Computed values

Compound	System	Theory	Remark	Average initial-state O 1s BE shift vs. the same atoms in the defect-free cell [eV]
a-InGaZnO4 (cooling rate 3 K/ps)	13 O atoms (those within 4 Å of the defect) at an O vacancy (charge 0; the missing O was bonded to 1 In, 1 Ga and 1 Zn; nearest metals In at 1.7 Å, Zn at 2.0 Å, Ga at 2.1 Å, Zn at 2.8 Å and Ga at 3.1 Å)	r²SCAN	not checked against measurements; a learned potential made the glass; it may ionize in a larger cell	-0.06